formula & symmetry & theory & remark & result \\
\hline
B5P2AsSb2 & R3m & GAM & - & calculated direct gap Eg,dir 1.051 eV \\
PtSrBr6 & R-3m & r²SCAN+D3(BJ) & doubtful & electron band mass 0.27 m₀ \\